When Na3Fe2S4 (P-1) is calculated with r²SCAN, the total magnetic moment per atom is 0.00 Bohr magnetons per atom.
When Cu2ZrCl6 (R-3) is calculated with HSE06+D3, the theoretical band gap is 3.04 eV.
When PbHoF5 (C2/c, No. 15) is calculated with HSE (remark: 4f moments left out), the total magnetic moment per atom is 0.00 Bohr magnetons per atom.
We ran HSEsol on KNaSnSb2 (I-4m2, No. 119) and found that its D_calc is 4.42 g/cm3 and its signed distance to the hull of all other phases (positive above) is 64 meV per atom.
We ran r²SCAN on Rb3ScP2 (Ibam) and found that its V/N is 34.9 A^3/atom.
We ran r²SCAN on KAu3Sn2 (Cmcm, No. 63) and found that its D_calc is 8.42 g/cm3, its signed distance to the hull of all other phases (positive above) is 75 meV per atom, its cohesive energy is 3.14 eV per atom and its total DOS at the Fermi energy is 0.40 per eV per atom.
We ran r2SCAN+U on BaCo4GeO7 (F-43m, No. 216) and found that its total magnetic moment per atom is 0.00 Bohr magnetons per atom.
We ran r²SCAN on TiVFe2Co4 (P4/mmm) and found that its V/N is 12.0 A^3/atom.